Simulation summary

According to LAK on r2SCAN geometries, an O atom (bonded to 1 In and 2 Ga; 3.15 Å from the defect) at an O vacancy (charge +2; the missing O was bonded to 1 In, 1 Ga and 1 Zn; nearest metals Ga at 1.7 Å, Zn at 2.4 Å, In at 2.9 Å, Zn at 3.1 Å and In at 3.6 Å) in a-InGaZnO4 cooled at a rate of 270 × 10¹² K/s (remark: such values missed their lab check; a learned potential made the glass; the structure isn't a minimum in HSE06) has a quadrupole coupling C_Q of ¹⁷O of 5.14 MHz.